First-principles data

Sr<sub>3</sub>Sn<sub>4</sub>Sb (#140), neutral Sb<sub>Sn</sub>, pure-element reservoirs, 32-atom supercell by SCAN+rVV10 (remark: doubtful: it includes the strain energy of another functional's geometry) → formation energy -0.21 eV
Hf2ZrTiO8 (P-42m), neutral Zr interstitial, 24-atom cell, from the pure elements by r²SCAN → formation energy 1.37 eV
Sb<sub>4</sub>SSe<sub>3</sub>Te<sub>2</sub> (#8), neutral Vac<sub>Sb</sub> (site 3 of 4), pure-element reservoirs, 30-atom supercell by HSE06+D3(BJ) (remark: doubtful: it includes the strain energy of another functional's geometry) → formation energy 2.29 eV
Cd<sub>2</sub>ZnSSe<sub>2</sub> (#6), neutral Zn<sub>i</sub>, pure-element reservoirs, 48-atom supercell by PBEsol+D3(BJ) (remark: doubtful: it includes the strain energy of another functional's geometry) → formation energy 1.74 eV